Computed values

Calculations on ZnTe (F-43m) with Br on 1.56% of the Te sites (2.8×10²⁰ cm⁻³) (periodic array of neutral dopants, at the undoped r2SCAN+rVV10 lattice, no spin-orbit coupling) with TASK on r2SCAN geometries (remark: the same calculation in HSE06 missed its lab check; the sampled k-points may miss some valleys) yield an electron conductivity effective mass of 0.254 m₀ and a bare plasma frequency ω_p of 1.23 eV.
With HSE06 on r2SCAN geometries, we obtain for As-substituted diamond (Fd-3m, As/(As+C) = 3.12%, As content 5.5×10²¹ cm⁻³) (neutral dopants arranged periodically, fixed undoped r2SCAN cell, without spin-orbit interaction) (remark: this method missed its lab check) an electron conductivity effective mass of 0.481 m₀ and a bare plasma frequency ω_p of 3.99 eV.